Relaxed structures from a DFT study of randomly placed Zn atoms on W sites in W (Im-3m); 3.0 per 100 lattice sites

They can include metastable forms, forms that only their symmetry keeps from distorting, and reference structures, such as a clean host or a free molecule. Many lattices were held, and may come from another functional. Learned potentials proposed many of the starting structures, and made any amorphous part.

A periodic cell (194 W and 6 Zn atoms), relaxed in PBEsol with the lattice free:
200
Lattice="-3.1382 -6.2814 -12.5612 3.1389 -12.5587 6.2783 -14.1285 -1.5693 4.7117" pbc="T T T"
W -4.717 -7.855 -10.988
W -6.283 -9.422 -9.426
W -3.137 -9.423 -9.418
W -6.279 -6.283 -9.419
W -3.134 -6.282 -9.424
W -1.571 -14.13 -7.85
W -4.708 -10.995 -7.85
W -1.567 -10.989 -7.864
W -4.711 -7.854 -7.853
W -10.973 -7.839 -7.863
W -7.847 -7.849 -7.853
W -7.846 -10.989 -7.818
W -14.127 -7.842 -7.85
W -1.57 -7.85 -7.849
W -4.709 -4.711 -7.848
W -6.285 -15.705 -6.276
W -3.145 -15.702 -6.282
W -12.56 -12.556 -6.277
W -9.428 -12.576 -6.295
W -6.264 -12.578 -6.291
W -3.131 -12.56 -6.28
W -15.695 -9.421 -6.279
W -12.559 -9.411 -6.319
W -9.434 -9.407 -6.286
W -6.267 -9.407 -6.296
W -3.137 -9.423 -6.279
W -9.419 -6.282 -6.278
W -6.284 -6.278 -6.277
W -3.141 -6.283 -6.278
W -12.555 -6.249 -6.274
W -7.85 -17.294 -4.725
W -4.712 -17.271 -4.709
W -1.567 -17.274 -4.712
W -14.129 -14.125 -4.707
W -10.99 -14.13 -4.72
W -7.851 -14.111 -4.713
W -4.71 -14.131 -4.714
W -1.56 -14.13 -4.708
W -14.117 -10.988 -4.709
W -10.951 -10.99 -4.708
Zn -7.854 -10.99 -4.712
W -4.747 -10.988 -4.702
W -1.578 -10.99 -4.714
W -14.122 -7.858 -4.715
W -10.99 -7.855 -4.719
W -7.851 -7.879 -4.709
W -1.569 -7.851 -4.707
W -4.707 -7.847 -4.712
W -7.845 -4.704 -4.712
W -4.709 -4.708 -4.707
W -1.568 -4.711 -4.718
W -12.559 -9.425 -3.157
W -9.437 -18.846 -3.128
W -6.276 -18.837 -3.134
W -12.556 -15.701 -3.145
W -9.417 -15.705 -3.105
W -6.283 -15.7 -3.141
W -3.145 -15.698 -3.139
W -0.005 -15.698 -3.143
W -12.56 -12.561 -3.142
W -9.427 -12.574 -3.129
W -6.267 -12.57 -3.131
W -3.141 -12.557 -3.145
W -0.006 -12.561 -3.144
W -9.428 -9.403 -3.125
W -6.262 -9.413 -3.131
W -3.134 -9.42 -3.144
W -15.697 -6.28 -3.144
W -12.556 -6.285 -3.127
W -9.419 -6.274 -3.143
W -6.283 -6.277 -3.134
W -3.144 -6.283 -3.137
W -6.284 -3.145 -3.139
W -3.146 -3.141 -3.136
W -14.132 -17.269 -1.571
W -11.001 -17.277 -1.584
W -7.842 -17.276 -1.588
W -4.707 -17.268 -1.57
W -14.126 -14.129 -1.569
W -11 -14.116 -1.585
W -7.838 -14.116 -1.581
W -4.708 -14.134 -1.571
W -1.572 -14.13 -1.571
W -14.124 -10.991 -1.571
W -10.986 -10.982 -1.57
W -7.849 -10.985 -1.609
W -1.566 -10.991 -1.572
W -1.573 -7.852 -1.569
W -14.125 -7.849 -1.577
W -10.987 -7.844 -1.577
W -7.852 -7.848 -1.564
W -4.71 -7.849 -1.574
W -14.124 -4.71 -1.568
W -10.987 -4.706 -1.574
W -7.853 -4.711 -1.577
W -4.702 -4.71 -1.566
W -1.534 -4.71 -1.572
W -1.561 -1.57 -1.567
W -4.711 -10.991 -1.534
W -12.556 -18.844 -0.001
W -12.523 -15.702 0.001
Zn -9.418 -15.697 -0.001
W -6.314 -15.705 -0.001
W -3.149 -15.703 0.003
W 0.001 -15.699 -0.001
W -12.557 -12.556 0.001
W -9.419 -12.592 0.005
W -6.292 -12.57 -0.011
W -3.127 -12.573 -0.015
W 0.006 -12.558 -0.003
W -12.554 -9.42 -0.005
W -9.419 -9.434 0.004
W -6.295 -9.406 -0.01
W -3.127 -9.404 -0.015
W 0.003 -9.423 0
W -12.556 -6.278 0.036
W -9.415 -6.292 -0.003
W -6.279 -6.277 0.001
W -3.145 -6.273 0.002
W -0.012 -6.293 0.009
W -9.435 -3.156 0.009
W -6.279 -3.143 -0.002
W -3.144 -3.139 0.004
W -0.015 -3.125 0.012
W -10.981 -4.697 1.541
W -11.001 -17.285 1.581
W -7.835 -17.285 1.579
W -11.003 -14.116 1.582
W -7.836 -14.116 1.583
W -4.707 -14.093 1.575
W -1.57 -14.129 1.568
W 1.569 -14.127 1.571
W -14.122 -10.994 1.571
W -10.974 -10.99 1.568
W -7.815 -10.983 1.561
Zn -4.712 -10.987 1.569
W -1.605 -10.987 1.572
W 1.56 -10.991 1.565
W -14.141 -7.86 1.558
W -10.972 -7.867 1.553
W -4.71 -7.882 1.568
W -7.847 -7.844 1.574
W -1.569 -7.847 1.57
W -14.143 -4.695 1.558
W -7.828 -4.705 1.551
W -4.704 -4.721 1.582
W -1.573 -4.71 1.57
Zn -7.875 -1.591 1.597
W -4.74 -1.572 1.569
W -12.56 -15.696 3.145
W -9.414 -15.699 3.107
W -6.276 -15.699 3.144
W -9.419 -12.556 3.143
W 0.002 -12.561 3.14
W -12.556 -12.548 3.138
W -12.559 -9.386 3.14
W -9.424 -9.409 3.136
W 0.009 -9.422 3.135
Zn -12.548 -6.273 3.136
W -6.293 -6.279 3.134
W -3.148 -6.274 3.136
W -0.005 -6.281 3.143
W -9.454 -6.247 3.14
W -12.525 -3.174 3.14
Zn -9.403 -3.128 3.122
W -6.29 -12.573 3.15
W -3.132 -12.574 3.154
W -6.294 -9.406 3.16
W -3.127 -9.406 3.155
W -6.289 -3.156 3.152
W -10.983 -14.131 4.715
W -7.848 -14.13 4.708
W -4.711 -14.13 4.742
W -1.571 -14.13 4.709
W -10.989 -10.996 4.704
W -7.852 -10.987 4.709
W -4.712 -10.986 4.676
W -1.57 -10.987 4.714
W 1.569 -10.991 4.705
W -10.97 -7.864 4.723
W -7.845 -7.851 4.708
W -1.571 -7.851 4.708
W -4.713 -7.845 4.71
W -10.985 -4.705 4.735
W -7.839 -4.717 4.716
W -12.563 -6.28 6.244
W -9.425 -15.697 6.268
W -9.422 -12.557 6.282
W -6.283 -12.554 6.279
W 0.002 -12.562 6.279
W -3.133 -12.549 6.279
W -12.557 -9.421 6.282
W -9.414 -9.418 6.278
W -6.278 -9.421 6.297
W -10.986 -14.127 7.849
W -7.842 -14.106 7.832
W -10.982 -10.987 7.849
W -7.842 -10.982 7.849
W -9.425 -12.57 9.419
W -10.988 -14.126 10.987

A periodic cell (194 W and 6 Zn atoms), relaxed in PBEsol with the lattice free:
200
Lattice="0.0015 -6.2731 -12.5636 -12.5643 -6.2769 3.1443 -6.2801 12.5518 -6.2839" pbc="T T T"
W -6.28 6.278 -18.813
W -7.863 4.692 -17.293
W -12.558 0.006 -15.701
W -9.419 0 -15.701
W -12.563 3.14 -15.705
W -9.419 3.135 -15.705
W -6.275 3.176 -15.705
Zn -6.279 6.275 -15.708
W -17.258 -1.584 -14.144
W -14.123 -1.567 -14.132
W -10.978 -1.567 -14.134
W -7.814 -1.567 -14.135
Zn -4.707 -1.566 -14.133
W -4.707 1.535 -14.136
W -17.259 1.584 -14.147
W -14.127 1.573 -14.132
W -10.985 1.567 -14.134
W -7.847 1.565 -14.122
W -10.997 4.707 -14.133
W -7.865 4.694 -14.125
W -4.698 4.687 -14.117
W -15.688 -6.261 -12.566
W -12.558 -6.273 -12.559
W -3.123 -3.151 -12.552
W -15.702 -3.133 -12.557
W -12.565 -3.139 -12.559
W -15.738 -0.001 -12.566
W -12.571 0.001 -12.562
W -9.422 0.003 -12.563
W -6.288 0.014 -12.556
W -15.7 3.138 -12.564
W -12.559 3.138 -12.562
W -9.417 3.137 -12.562
W -6.28 3.137 -12.566
W -9.421 6.275 -12.563
W -6.276 6.275 -12.596
W -6.279 9.413 -12.563
W -9.427 -3.133 -12.542
W -6.294 -3.146 -12.548
W -3.126 0.019 -12.546
W -14.166 -7.842 -10.988
W -11.003 -7.849 -10.992
W -7.854 -7.847 -10.992
W -4.715 -7.839 -10.991
W -14.135 -4.705 -11
W -11.003 -4.717 -11.006
W -7.841 -4.715 -11.002
W -4.712 -4.699 -10.992
W -1.584 -4.691 -11.005
W -14.133 -1.572 -10.994
W -11.005 -1.554 -11.007
W -7.839 -1.555 -11.006
W -4.705 -1.564 -11.027
W -17.259 1.58 -10.979
W -14.125 1.565 -10.98
W -10.987 1.577 -10.996
W -7.85 1.572 -10.963
W -4.714 1.576 -10.994
W -14.129 4.706 -10.993
W -10.986 4.707 -10.993
W -7.847 4.705 -10.997
W -4.711 4.707 -10.987
W -7.849 7.842 -10.987
W -12.556 -9.409 -9.42
W -9.42 -9.404 -9.421
W -12.559 -6.272 -9.423
W -6.269 -6.275 -9.425
W -3.104 -6.273 -9.424
W -9.421 -6.241 -9.421
W -15.696 -3.131 -9.42
W -12.531 -3.133 -9.418
Zn -9.42 -3.127 -9.417
W -6.319 -3.138 -9.418
W -3.154 -3.134 -9.42
W -15.695 0.001 -9.425
W -12.56 0.003 -9.425
W -9.427 -0.039 -9.427
W -6.271 -0.009 -9.428
W -3.139 0 -9.417
W -15.707 3.137 -9.426
W -12.573 3.136 -9.423
W -9.445 3.149 -9.416
W -6.277 3.144 -9.426
W -3.138 3.133 -9.426
W -12.558 6.275 -9.424
W -9.418 6.282 -9.422
W -6.285 6.277 -9.431
W -6.282 9.413 -9.423
W -10.992 -7.841 -7.851
W -7.856 -7.844 -7.851
W -4.711 -4.706 -7.855
W -14.138 -1.571 -7.853
W -4.709 -1.568 -7.862
W -1.572 -1.561 -7.856
W -10.983 1.558 -7.868
W -4.743 1.569 -7.854
W -17.273 4.706 -7.852
W -14.133 4.707 -7.851
W -10.988 4.708 -7.861
W -7.831 4.705 -7.868
W -10.99 7.843 -7.856
W -14.132 -7.841 -7.85
W -14.139 -4.707 -7.847
W -11.008 -4.716 -7.838
W -7.841 -4.709 -7.839
W -1.583 -4.69 -7.837
W -11.009 -1.557 -7.837
W -7.839 -1.519 -7.841
W -17.273 1.567 -7.85
W -14.129 1.566 -7.817
Zn -7.88 1.585 -7.839
W -4.702 4.706 -7.841
W -7.841 7.844 -7.849
W -12.565 -9.446 -6.278
W -12.567 -6.282 -6.284
W -9.426 -6.277 -6.278
W -6.284 -6.273 -6.281
W -12.561 -3.139 -6.276
W -9.42 -3.136 -6.318
W -6.278 -3.137 -6.282
W -3.139 -3.133 -6.284
W -15.721 -0.013 -6.294
W -12.557 -0.013 -6.296
W -9.439 0.007 -6.267
W -6.279 0.004 -6.271
W -3.143 0.003 -6.279
W -12.509 3.149 -6.291
Zn -9.405 3.112 -6.297
W -3.146 3.138 -6.289
W -15.705 3.152 -6.297
W -6.293 3.155 -6.268
W -9.421 6.246 -6.278
W -15.703 6.278 -6.278
W -12.562 6.278 -6.282
W -6.283 6.278 -6.284
W -9.42 9.405 -6.285
W -6.284 9.409 -6.283
W -10.993 -7.837 -4.708
W -14.143 -4.696 -4.709
W -10.995 -4.701 -4.707
W -7.854 -4.703 -4.708
W -4.71 -4.705 -4.713
W -10.993 -1.57 -4.709
W -7.856 -1.572 -4.711
W -4.716 -1.564 -4.713
W -1.57 -1.568 -4.714
W -14.129 -1.533 -4.714
W -17.241 1.567 -4.709
Zn -14.127 1.574 -4.714
W -11.031 1.56 -4.708
W -7.846 1.551 -4.719
W -4.708 1.577 -4.713
W -1.57 1.569 -4.714
W -17.273 4.705 -4.713
W -14.133 4.668 -4.708
W -10.998 4.715 -4.701
W -7.846 4.701 -4.709
W -4.711 4.708 -4.681
W -14.132 7.831 -4.71
W -10.988 7.847 -4.714
W -7.848 7.837 -4.709
W -4.709 7.838 -4.712
W -9.427 -3.134 -3.152
W -9.422 3.142 -3.16
W -3.128 3.126 -3.158
W -6.288 6.297 -3.152
W -12.565 -6.278 -3.144
W -9.419 -6.276 -3.137
W -12.57 -3.141 -3.137
W -6.285 -3.138 -3.142
W -3.142 -3.137 -3.14
W -15.717 -0.013 -3.131
W -12.553 -0.016 -3.127
W -9.415 0.005 -3.137
W -6.283 -0.001 -3.138
W -3.144 -0.003 -3.139
W -15.718 3.149 -3.126
W -12.546 3.15 -3.126
W -6.294 3.129 -3.144
W -15.701 6.278 -3.141
W -10.996 -4.707 -1.568
W -7.853 -4.705 -1.566
W -14.138 -1.57 -1.568
W -10.993 -1.566 -1.569
W -7.852 -1.563 -1.571
W -4.707 -1.564 -1.568
W -1.568 -1.568 -1.574
W -14.131 1.572 -1.597
W -10.991 1.571 -1.572
W -7.856 1.574 -1.579
W -4.716 1.603 -1.571
W -1.572 1.569 -1.573
W -12.566 -6.274 0.012
W -12.559 -3.134 0.003
W -9.419 -3.137 0.003
W -6.278 -3.137 0.001
W -9.422 0.003 0
W -6.283 -0.002 0
W -3.145 -0.005 0.001
W -10.993 -4.709 1.569

A periodic cell (194 W and 6 Zn atoms), relaxed in PBEsol with the lattice free:
200
Lattice="0.0014 12.5589 6.2806 0.0003 6.2802 -12.5626 -15.6996 -0.0015 -0.0003" pbc="T T T"
W -12.558 6.28 -12.559
W -14.134 7.85 -10.998
W -10.989 7.845 -10.994
W -7.845 7.845 -10.994
W -4.706 7.857 -10.989
W -1.574 7.865 -10.989
W -3.142 6.239 -9.422
W -12.558 6.277 -9.421
W -9.416 6.274 -9.422
W -6.279 6.266 -9.423
W 0.001 6.281 -9.424
W -12.562 9.418 -9.423
W -9.417 9.417 -9.421
W -6.275 9.416 -9.421
W -3.138 9.404 -9.433
W -0.002 9.416 -9.424
W -15.685 12.55 -9.41
W -3.156 12.549 -9.407
W -6.284 12.562 -9.414
W -11.004 4.719 -7.866
W -7.838 4.71 -7.861
W -14.129 7.847 -7.853
W -10.989 7.848 -7.851
W -7.85 7.849 -7.85
W -1.571 7.85 -7.851
W -14.13 10.992 -7.854
W -7.847 10.991 -7.856
W -4.708 10.989 -7.853
W -7.846 14.132 -7.855
W -4.709 14.128 -7.859
W -1.57 14.131 -7.889
W -14.132 4.703 -7.849
W -4.72 4.717 -7.841
W -1.56 4.719 -7.843
W -4.712 7.85 -7.849
W -10.987 10.989 -7.848
W -1.574 10.991 -7.846
W -14.129 14.132 -7.849
W -10.986 14.13 -7.849
W -15.69 3.138 -6.281
W -12.525 3.14 -6.285
W -3.146 3.143 -6.283
W -9.415 6.245 -6.282
W -12.562 6.278 -6.278
W -6.277 6.274 -6.282
W -3.141 6.28 -6.282
W 0 6.279 -6.284
W -12.554 9.417 -6.28
W -9.418 9.407 -6.281
W -6.28 9.41 -6.279
W -3.138 9.418 -6.285
W 0 9.418 -6.282
W -12.56 12.559 -6.283
W -9.418 12.558 -6.283
W -3.139 12.561 -6.279
W -0.003 12.558 -6.275
W -12.558 15.698 -6.28
W -9.418 15.698 -6.268
W -6.278 15.699 -6.286
W 0.001 15.699 -6.283
W -9.417 18.836 -6.281
W -6.279 12.558 -6.247
W -3.138 15.699 -6.247
W -14.13 4.704 -4.71
W -11.004 4.71 -4.698
W -7.839 4.715 -4.701
W -4.72 4.716 -4.721
W -1.556 4.721 -4.719
W -14.129 7.845 -4.706
W -7.848 7.845 -4.708
W -4.709 7.843 -4.71
W -10.986 7.852 -4.712
W -1.574 7.852 -4.699
W -14.132 10.99 -4.71
W -10.991 10.992 -4.698
W -7.862 10.973 -4.723
W -4.697 10.973 -4.723
W -1.569 10.988 -4.709
W -14.122 14.126 -4.709
W -10.991 14.129 -4.712
W -7.865 14.144 -4.724
W -4.706 14.127 -4.743
W -1.553 14.115 -4.736
W -14.121 17.265 -4.712
W -10.984 17.265 -4.725
W -7.852 17.266 -4.712
W -4.723 17.285 -4.727
W -1.555 17.284 -4.727
W -9.406 3.142 -3.18
W -12.568 3.143 -3.145
W -6.242 3.138 -3.145
Zn -3.14 3.14 -3.141
W -0.038 3.142 -3.141
W -3.142 6.243 -3.146
W -12.561 6.281 -3.137
W -9.417 6.283 -3.138
W -6.277 6.287 -3.143
W -0.001 6.281 -3.148
W -12.559 9.421 -3.141
W -9.418 9.42 -3.144
W -3.138 9.42 -3.143
W -0.001 9.42 -3.142
W -6.279 9.453 -3.134
W -12.547 12.559 -3.147
W -9.378 12.557 -3.145
Zn -6.282 12.559 -3.142
W -3.173 12.596 -3.136
W -0.007 12.557 -3.134
W -12.567 15.695 -3.142
W -9.407 15.695 -3.104
W -6.236 15.661 -3.143
Zn -3.143 15.695 -3.146
W -0.041 15.696 -3.141
W -14.124 1.572 -1.576
W -10.988 1.571 -1.569
W -7.853 1.573 -1.571
W -4.723 1.556 -1.559
W -1.557 1.557 -1.557
W -14.124 4.709 -1.573
W -10.989 4.707 -1.566
W -7.853 4.707 -1.57
W -4.725 4.721 -1.559
W -1.558 4.724 -1.557
W -14.13 7.849 -1.567
W -10.988 7.847 -1.572
W -7.847 7.843 -1.57
W -4.707 7.85 -1.571
W -14.13 10.993 -1.571
W -7.863 10.975 -1.559
W -4.693 10.976 -1.556
W -1.569 10.991 -1.571
W -14.129 14.127 -1.571
W -11.003 14.116 -1.585
W -7.849 14.133 -1.569
W -1.556 14.116 -1.559
W -1.572 7.856 -1.537
W -10.993 10.987 -1.534
W -4.714 14.128 -1.547
W -12.56 3.14 -0.004
W -9.418 3.138 -0.014
W -6.278 3.14 0
W -3.14 3.135 -0.032
W -0.002 3.137 0.002
W -15.687 6.272 -0.01
W -12.556 6.278 0
W -9.418 6.278 0.001
W -6.283 6.285 -0.001
W -3.152 6.269 -0.013
W -15.689 9.433 -0.01
W -12.564 9.408 -0.008
W -9.404 9.413 -0.013
W -6.278 9.424 0.003
W -3.154 9.435 -0.013
W -12.576 12.57 -0.016
W -9.402 12.607 -0.012
W -6.271 12.556 -0.035
W -3.14 12.564 0.001
W -0.005 12.563 0.003
Zn -9.435 15.691 0.009
W -6.311 15.696 0.001
W -14.131 4.711 1.566
W -10.99 4.72 1.572
W -7.847 4.71 1.568
W -4.709 4.71 1.574
W -1.571 4.745 1.575
W -14.165 7.852 1.572
W -10.998 7.887 1.569
W -7.839 7.851 1.57
W -4.674 7.852 1.567
Zn -1.581 7.853 1.571
W -14.092 10.993 1.569
Zn -10.98 11 1.558
W -7.885 10.99 1.573
W -4.719 10.992 1.571
W -1.564 10.953 1.566
W -14.131 14.129 1.564
W -11.004 14.08 1.585
W -7.833 14.122 1.578
W -4.716 14.119 1.561
W -1.558 14.105 1.558
W -12.552 6.277 3.137
W -9.419 6.276 3.14
W -15.692 9.433 3.149
W -12.568 9.407 3.148
W -6.277 9.423 3.14
W -6.274 12.555 3.128
W -3.139 12.6 3.137
W -0.003 12.562 3.138
W -9.404 9.407 3.152
W -3.151 9.446 3.164
W -12.571 12.567 3.152
W -9.404 12.571 3.151
W -14.133 10.989 4.71
W -10.988 10.993 4.675
W -7.844 10.99 4.712
W -4.705 10.982 4.707
W -1.571 10.987 4.704
W -6.281 12.558 6.277
W -3.136 12.556 6.277
W 0.002 12.557 6.277
